First-principles data

| formula | symmetry | method | V/N [Å3/atom] |
|---|---|---|---|
| tetragonal Mn4OF6 | P4_2/nmc | r2SCAN+U | 12 |